tetragonal Sc$_{5}$Mg$_{2}$Ir$_{2}$In (P4/mbm) by r²SCAN → ⟨q$_{Bader}$⟩(Sc) 1.41 e, ⟨q$_{Bader}$⟩(Mg) 0.61 e, ⟨q$_{Bader}$⟩(Ir) -3.15 e, ⟨q$_{Bader}$⟩(In) -1.99 e
Fr2CuO2 (I4/mmm) by r2SCAN+rVV10 → ⟨q$_{Bader}$⟩(Fr) 0.83 e, ⟨q$_{Bader}$⟩(Cu) 0.64 e, ⟨q$_{Bader}$⟩(O) -1.15 e
Ag2Zn3Ga3 (C2/m) by r²SCAN → ⟨q$_{Bader}$⟩(Ag) -0.28 e, ⟨q$_{Bader}$⟩(Zn) 0.15 e, ⟨q$_{Bader}$⟩(Ga) 0.04 e
monoclinic C$_{10}$H$_{16}$O$_{4}$ (P2$_{1}$) by r2SCAN+rVV10 → ⟨q$_{Bader}$⟩(C) 0.30 e, ⟨q$_{Bader}$⟩(H) 0.11 e, ⟨q$_{Bader}$⟩(O) -1.20 e
monoclinic Sr$_{3}$Cu$_{4}$Si$_{2}$ (C2/m) by r²SCAN → ⟨q$_{Bader}$⟩(Sr) 1.28 e, ⟨q$_{Bader}$⟩(Cu) -0.55 e, ⟨q$_{Bader}$⟩(Si) -0.82 e
monoclinic Mo$_{8}$P$_{5}$ (Pm) by r²SCAN → ⟨q$_{Bader}$⟩(Mo) 0.63 e, ⟨q$_{Bader}$⟩(P) -1.00 e
alpha-beryllium bromide by r2SCAN+rVV10 → ⟨q$_{Bader}$⟩(Be) 1.69 e, ⟨q$_{Bader}$⟩(Br) -0.84 e
Hf2MoB2 (Immm) by r²SCAN → ⟨q$_{Bader}$⟩(Hf) 1.45 e, ⟨q$_{Bader}$⟩(Mo) -0.33 e, ⟨q$_{Bader}$⟩(B) -1.29 e
hexagonal TiTa$_{2}$B$_{6}$ (P6/mmm) by r²SCAN → ⟨q$_{Bader}$⟩(Ti) 1.49 e, ⟨q$_{Bader}$⟩(Ta) 1.54 e, ⟨q$_{Bader}$⟩(B) -0.76 e
rhombohedral Y$_{2}$Ni$_{7}$ (R$\bar{3}$m) by r²SCAN → ⟨q$_{Bader}$⟩(Y) 1.62 e, ⟨q$_{Bader}$⟩(Ni) -0.46 e
trigonal Hg$_{3}$GeO$_{2}$F$_{6}$ (P$\bar{3}$m1) by r2SCAN+rVV10 → ⟨q$_{Bader}$⟩(Hg) 1.17 e, ⟨q$_{Bader}$⟩(Ge) 2.80 e, ⟨q$_{Bader}$⟩(O) -0.90 e, ⟨q$_{Bader}$⟩(F) -0.75 e
hexagonal La$_{2}$PtIn$_{3}$ (P6$_{3}$/mmc) by r²SCAN → ⟨q$_{Bader}$⟩(La) 1.19 e, ⟨q$_{Bader}$⟩(Pt) -1.41 e, ⟨q$_{Bader}$⟩(In) -0.32 e